Formula	Space group	Functional	Result
Ni2ZnGa	P4/mmm	r2SCAN meta-GGA	avg. Bader vol. (Ni) 12.0 Å^3; avg. Bader vol. (Zn) 11.0 Å^3; avg. Bader vol. (Ga) 11.9 Å^3
Ca<sub>3</sub>Cr<sub>2</sub>H<sub>12</sub>	P-3m1	r2SCAN meta-GGA	avg. Bader vol. (Ca) 13.6 Å^3; avg. Bader vol. (Cr) 10.9 Å^3; avg. Bader vol. (H) 9.4 Å^3
YHfN<sub>2</sub>	R-3m	r2SCAN meta-GGA	avg. Bader vol. (Y) 12.9 Å^3; avg. Bader vol. (Hf) 11.2 Å^3; avg. Bader vol. (N) 13.7 Å^3
TiTa2Se4S2	P3m1	r2SCAN+rVV10	avg. Bader vol. (Ti) 9.3 Å^3; avg. Bader vol. (Ta) 13.8 Å^3; avg. Bader vol. (Se) 26.8 Å^3; avg. Bader vol. (S) 27.0 Å^3
SrYIr<sub>4</sub>	F-43m	r2SCAN meta-GGA	avg. Bader vol. (Sr) 15.2 Å^3; avg. Bader vol. (Y) 14.3 Å^3; avg. Bader vol. (Ir) 20.2 Å^3
InSbTe<sub>3</sub>	Pnma	r2SCAN+rVV10	avg. Bader vol. (In) 22.7 Å^3; avg. Bader vol. (Sb) 29.3 Å^3; avg. Bader vol. (Te) 40.8 Å^3
AgB2PO6	C2/c	r2SCAN+rVV10	avg. Bader vol. (Ag) 17.6 Å^3; avg. Bader vol. (B) 1.4 Å^3; avg. Bader vol. (P) 2.8 Å^3; avg. Bader vol. (O) 14.7 Å^3
SrLa(BO<sub>3</sub>)<sub>2</sub>	C2/c	r2SCAN meta-GGA	avg. Bader vol. (Sr) 17.4 Å^3; avg. Bader vol. (La) 18.4 Å^3; avg. Bader vol. (B) 1.6 Å^3; avg. Bader vol. (O) 16.5 Å^3